r2SCAN predicts that a Zn atom (bonded to 4 O; 2.99 Å from the defect) at an O vacancy (charge 0; the missing O was bonded to 1 In, 1 Ga and 1 Zn; nearest metals In at 1.4 Å, Ga at 1.6 Å, Zn at 2.3 Å, Zn at 2.8 Å and Zn at 3.0 Å) in amorphous InGaZnO4 (remark: not checked against measurements; a learned potential made the glass; with the core hole its sign may differ) has an initial-state Zn 1s binding-energy shift (relative to its element's mean in the defect-free film) of -0.25 eV and an initial-state Zn 1s binding-energy shift (relative to the same atom without the defect) of 0.23 eV. r2SCAN gives a Zn atom (bonded to 4 O; 2.59 Å from the defect) at an O vacancy holding one H (charge -1; as H on metal; the missing O was bonded to 1 In and 3 Zn; nearest metals In at 1.4 Å, Zn at 1.8 Å, Zn at 2.1 Å, Zn at 2.7 Å and Zn at 3.3 Å) in a-In-Zn-O (cation ratio In:Zn = 1:3) (remark: not checked against measurements; a learned potential made the glass; it may ionize in a larger cell; metals trap two of the electrons, and in HSE06 such forms are almost never as stable as charge +1; without the cell's charged background, about 0.2 eV higher per unit of positive charge; with the core hole its sign may differ) an initial-state Zn 1s binding-energy shift (relative to its element's mean in the defect-free film) of -0.28 eV and an initial-state Zn 1s binding-energy shift (relative to the same atom without the defect) of -0.36 eV. r2SCAN gives a Zn atom (bonded to 4 O; 3.34 Å from the defect) at interstitial H (charge -1; as a hydroxyl; nearest metals Zn at 2.3 Å, Zn at 2.3 Å, Ga at 2.5 Å, Ga at 2.8 Å and In at 3.0 Å) in amorphous indium gallium zinc oxide with an atomic ratio of In:Ga:Zn = 1:1:2 (remark: not checked against measurements; a learned potential made the glass; metals trap two of the electrons, and in HSE06 such forms are almost never as stable as charge +1; without the cell's charged background, about 0.2 eV higher per unit of positive charge; with the core hole its sign may differ) an initial-state Zn 1s binding-energy shift (relative to its element's mean in the defect-free film) of -0.18 eV and an initial-state Zn 1s binding-energy shift (relative to the same atom without the defect) of -0.04 eV. r2SCAN gives a Zn atom (bonded to 4 O; 3.50 Å from the defect) at an O vacancy holding two H (charge 0; as two H on metals; the missing O was bonded to 2 In and 1 Ga; nearest metals Ga at 1.8 Å, In at 2.1 Å, Zn at 3.0 Å, In at 3.2 Å and Zn at 3.4 Å) in amorphous indium gallium zinc oxide with an atomic ratio of In:Ga:Zn = 5:1:6 (remark: not checked against measurements; a learned potential made the glass; includes a lasting rearrangement of the glass; with the core hole its sign may differ) an initial-state Zn 1s binding-energy shift (relative to its element's mean in the defect-free film) of 0.12 eV and an initial-state Zn 1s binding-energy shift (relative to the same atom without the defect) of -0.15 eV.